Calculated properties

At the r²SCAN level, the cerium disulfide(100) surface in P4/nmm (12.0 Å slab) shows a surface energy of 0.28 J m⁻².